{"compound": "polar orthorhombic (Pca21) HfO2 with La on 12.5% of the cation sites and compensating vacancies on 3.12% of the O sites, with the dopants clustered on neighbouring sites", "system": "stress-free, Hf28La4O62 cell", "method": "LDA", "remark": "not checked against measurements; the polar phase is strongly distorted", "direction-averaged optical permittivity": 5.07}